According to r2SCAN+rVV10, a free-standing (111) film of 8 cation layers cut from monoclinic (P21/c) Hf0.5Zr0.5O2 (Hf and Zr in alternate planes, bare) (remark: not checked against measurements) has a mean Bader charge of the cations in cation layer 1, counted inward from the surface and averaged over the two faces of 2.63 e, a mean Bader charge of the cations in cation layer 2, counted inward from the surface and averaged over the two faces of 2.66 e, a mean Bader charge of the cations in cation layer 3, counted inward from the surface and averaged over the two faces of 2.66 e and a mean Bader charge of the cations in cation layer 4, counted inward from the surface and averaged over the two faces of 2.66 e.